{"compound": "monoclinic arsenic selenide", "method": "r2SCAN + spin-orbit coupling", "energy separation of the spin-split valence bands [meV]": 0.00, "valence-band spin-splitting constant [eV Å]": 0.00, "CB spin splitting [meV]": 0.00, "k-linear conduction-band spin-splitting coefficient [eV Å]": 0.00}
{"compound": "C10H10AgClN4O4S", "space_group": "P21212, no. 18", "method": "r2SCAN + spin-orbit coupling", "energy separation of the spin-split valence bands [meV]": 12, "valence-band spin-splitting constant [eV Å]": 0.09, "CB spin splitting [meV]": 2}